formula  space group  functional  mean atomic volume [A^3/atom]
MgIn5Ga  P4/mmm  r²SCAN  24.8
Co5PtS8  F-43m  r²SCAN  15.2
GaPd2Ba  R-3m  r²SCAN  23.6
Li2EuSi  Pmmn  r²SCAN  21.7